{"compound": "Co2NiIn3", "space_group": "C2/m", "method": "GGA-PBEsol", "bulk modulus B_0 [GPa]": 130}